Simulation summary

NaAlAsO$_4$F (space group C2/c), (0 1 0) slab, 8.5 Å thick film; HSE06; mean distance to the nearest neighbour 1.773 Å; distance between the film's outermost nuclei 7.370 Å; shortest distance between two atoms 1.497 Å
VH$_4$O$_2$Cl$_2$ (space group C2/m), neutral native Cl interstitial, simulation box of 45 atoms; LC-ωPBE (remark: not the ground state); calculated gap between filled and empty levels 5.677 eV; net spin moment of the cell 14 μB; largest spin moment on one atom 2.389 μB
NbWS$_2$Se$_2$ (space group C2/m), two-dimensional crystal, layer number N = 1; HSE06+D3(BJ); density of states within about 0.2 eV of the Fermi level 0.341 states/eV per atom
ZrGaSe (space group P4/nmm), P incorporated on the Se sublattice, 1 of 8 replaced; HSE06; substitution energy 0.75 eV
Sc$_2$CrH$_6$ (space group Fm$\bar{3}$m), (1 1 1) slab, 11.2 Å thick film; HSE06; calculated band gap 1.60 eV
Ti2Pd2Sn (space group R-3m); HSE06; calculated band gap 0.00 eV
LaCo$_2$Ga$_5$ (space group Immm), (1 0 0) slab, 9.9 Å thick film; PBEsol; surface energy 1.45 J/m2
HfPTe (space group C2/m), neutral Hf vacancy, simulation box of 30 atoms; HSE06; density of states within about 0.4 eV of the Fermi level 0.249 states/eV per atom
Rb$_2$TcCl$_2$I$_4$ (space group C2/m), (1 1 0) slab, 12.2 Å thick film; r2SCAN; mean distance to the nearest neighbour 2.752 Å; distance between the film's outermost nuclei 9.842 Å; shortest distance between two atoms 2.339 Å
Ca$_3$Mg$_2$In$_3$ (space group Immm); r2SCAN+D3(BJ)+SOC; density of states within about 0.2 eV of the Fermi level 0.372 states/eV per atom
Ga2PAs, (110) film, about 10 Å thick; r2SCAN; calculated smallest direct gap 0.855 eV
K2Ag2GeS4 (space group Fddd), (001) surface, 5.2 Å film; HSE06; mean distance to the nearest neighbour 2.499 Å; distance between the film's outermost nuclei 2.923 Å; shortest distance between two atoms 2.233 Å
La$_5$Pb$_3$Sb (space group P6$_3$/mcm), Sn incorporated on the Pb sublattice, dopant: Sn, 16.7%; r2SCAN; lattice constant a 9.843 Å; lattice constant c 7.328 Å; mean distance from the doped site to its 13 nearest neighbours 3.778 Å; change in volume per atom -0.387 %
β-GaSe (space group P63/mmc); v2-sregTM; calculated widest gap near the Fermi level 1.391 eV; calculated gap between filled and empty levels 1.391 eV; vs experiment: band gap 2.09 eV (hexagonal)
rocksalt ScS, Pd incorporated on the Sc sublattice, 1 of 16 replaced; r2SCAN (remark: doubtful); substitution energy 1.99 eV
Y$_2$CuTe (space group P2$_1$/m), Li incorporated on the Cu sublattice, 1 of 8 replaced; PBEsol; substitution energy 0.81 eV
scheelite-type SrMoO$_4$, K incorporated on the Sr sublattice, 1 of 8 replaced; DD-r2SCANH; calculated gap between filled and empty levels 0.000 eV; net spin moment of the cell 1 μB; largest spin moment on one atom 0.128 μB
V$_4$N$_2$PAs (space group P$\bar{6}$m2); HSE06 (remark: doubtful: it includes the strain energy of another functional's geometry); formation energy -0.88 eV/atom
CsCdCl2Br (space group P4/mmm), neutral Cs vacancy, 40-atom cell; r2SCAN; largest spin moment on one atom 0.060 μB
La5As4Bi (space group I4/mmm), (110) surface, 12.4 Å film; HSE06; calculated band gap 0.00 eV
Cs$_2$ZnSi (space group Cmcm); HSE12s; calculated band gap 0.94 eV
ordered PtS$_{0.4}$Se$_{0.6}$Te (space group P3m1); r2SCAN+D3(BJ); lattice constant a 3.870 Å; lattice constant c 25.28 Å
Rh$_5$NiIn$_6$ (space group P2/m), neutral Rh vacancy (site 2 of 3), simulation box of 24 atoms; r2SCAN; density of states within about 0.4 eV of the Fermi level 0.438 states/eV per atom
Sc$_2$RuNi (space group Fm$\bar{3}$m), (1 1 0) slab, 4.4 Å thick film; r2SCAN+rVV10; calculated band gap 0.00 eV